{"compound": "Sn3Si5", "space_group": "P-43m", "system": "neutral Li interstitial, 32-atom cell", "method": "PBE", "calculated largest gap near E_F [eV]": 0.331, "calculated energy of the lowest unoccupied state relative to the highest occupied state [eV]": 0.000}
{"compound": "AsB4N3", "space_group": "Pmm2, No. 25", "method": "PBEsol", "DOS within ~0.4 eV of E_F [states/eV per atom]": 0.040}
{"compound": "MgZnGeO4", "space_group": "Imma", "method": "PBE", "effective mass of electrons [m0]": 0.26}
{"compound": "CdMg2O3", "space_group": "I-4m2, No. 119", "method": "PBE", "a [Å]": 3.371, "c-axis lattice parameter [Å]": 14.43}
{"compound": "hafnium(IV) telluride (HfTe2)", "space_group": "P-3m1, No. 164", "system": "In replacing Hf (InHf), on 1 of 9 sublattice sites", "method": "PBE+D3(BJ)", "a [Å]": 3.924, "c-axis lattice parameter [Å]": 6.527, "mean distance between the dopant and its 6 nearest neighbours [Å]": 2.958, "relative change in mean atomic volume [%]": 1.867}
{"compound": "SnMoS4", "space_group": "Pmmn", "system": "sheet, 2 layers", "method": "PBE+D3(BJ)", "work function [eV]": 5.89}
{"compound": "(001) GeMgMn surface", "space_group": "P4/nmm, No. 129", "system": "6.4 Å thick layer", "method": "PBE", "remark": "doubtful: it includes the strain energy of another functional's geometry", "surface energy γ [J/m2]": 0.93}
{"compound": "SbScSeTe2", "space_group": "R3m, No. 160", "system": "neutral vacant Te site (VTe) (next to 3 Sc), biaxial ε_∥ = -1%, (0001) plane in the ordered lattice's basis, cell size 35 atoms, μ_i at pure-element values", "method": "PBE", "remark": "doubtful: it includes the strain energy of another functional's geometry", "formation energy E_f [eV]": 2.54}
{"compound": "CdO6Zn5", "space_group": "P3m1, No. 156", "method": "LDA", "average volume per atom [A^3/atom]": 11.9}
{"compound": "AlLaO6Y2", "space_group": "R3, No. 146", "method": "PBEsol", "single-crystal elastic constant C13 [GPa]": 99.53, "single-crystal elastic constant C33 [GPa]": 171.8, "single-crystal elastic constant C44 [GPa]": 55.37, "ν_H": 0.336}
{"compound": "(0001) dhcp metallic silver surface", "system": "16.3 Å thick layer", "method": "SCC-DFTB (tight binding)", "DOS within ~0.2 eV of E_F [states/eV per atom]": 0.339}
{"compound": "AlGaSb2", "space_group": "P-4m2, No. 115", "system": "Se replacing Sb (SeSb), on 1 of 16 sublattice sites", "method": "revPBE", "remark": "doubtful: it includes the strain energy of another functional's geometry", "substitutional energy [eV]": -0.36}
{"compound": "CoCuSi4", "space_group": "R-3m, No. 166", "system": "Pd replacing Cu (PdCu), on 1 of 4 sublattice sites", "method": "r²SCAN", "substitutional energy [eV]": -1.08}
{"compound": "(010) N3Ti2Zr surface", "space_group": "Immm, No. 71", "system": "6.5 Å thick layer", "method": "PBEsol", "average nearest-neighbour interatomic distance [Å]": 2.087, "height difference between the highest and lowest nuclei in the film [Å]": 4.497, "smallest interatomic separation [Å]": 2.006}
{"compound": "In4SSe3", "space_group": "P3m1, No. 156", "system": "neutral vacant S site (VS), simulation box of 32 atoms", "method": "PBE+D3(BJ)", "mean outward relaxation of the nearest neighbours around the defect [Å]": -0.239, "greatest distance moved by any host atom [Å]": 0.239}
{"compound": "As2GaIn2P", "space_group": "Imm2, No. 44", "method": "MACE-MPA-0 (machine-learned potential)", "K_0 [GPa]": 59}
{"compound": "(010) AlN2Sc surface", "space_group": "Pmmn, No. 59", "system": "4.4 Å thick layer", "method": "r²SCAN", "ionization potential (IP) [eV]": 3.99}
{"compound": "(001) HfN2Zr surface", "space_group": "I41/amd, No. 141", "system": "6.8 Å thick layer", "method": "PBEsol", "average nearest-neighbour interatomic distance [Å]": 2.196, "height difference between the highest and lowest nuclei in the film [Å]": 4.750, "smallest interatomic separation [Å]": 2.102}
{"compound": "Cu2InLaO4", "space_group": "P-1, No. 2", "system": "Sn replacing In (SnIn), on 1 of 4 sublattice sites", "method": "r²SCAN", "calculated largest gap near E_F [eV]": 1.256, "calculated energy of the lowest unoccupied state relative to the highest occupied state [eV]": 0.000}
{"compound": "W4Ta3Mo", "space_group": "Pm", "method": "r²SCAN", "formation energy [eV/atom]": 0.09}
{"compound": "AlB2-type yttrium diboride", "method": "PBEsol", "DOS within ~0.4 eV of E_F [states/eV per atom]": 0.345}
{"compound": "Ge3N4O2Si", "space_group": "P1, No. 1", "method": "PBEsol", "K_0 [GPa]": 90}
{"compound": "MgO5Zn4", "space_group": "C2/m, No. 12", "system": "Al replacing Zn (AlZn) (site 1 of 2), on 1 of 12 sublattice sites", "method": "PBEsol", "a [Å]": 9.970, "b lattice parameter [Å]": 3.006, "c-axis lattice parameter [Å]": 7.398, "mean distance between the dopant and its 6 nearest neighbours [Å]": 1.971, "relative change in mean atomic volume [%]": 0.865}
{"compound": "ditantalum silicide (Ta2Si)", "space_group": "I4/mcm, No. 140", "system": "(101) slab, 7.9 Å thick layer", "method": "PBE", "work function [eV]": 4.04}